Q: What does HSE06 ΔSCF on r2SCAN geometries give for Se on O's site in InGaZnO4 [P2/m] (Ga and Zn ordered in rows, charge +2, on the O site with 2 Ga at 1.90 Å and 2 Zn at 1.99 to 2.34 Å, atom: Zn with 3 O at 1.84 to 2.01 Å and 1 Se at 2.32 Å, 2.3 Å from the defect) (remark: such values missed their lab check, which had only other elements)?
A: The change in zinc 2p binding energy from its perfect-crystal value is 1.23 eV.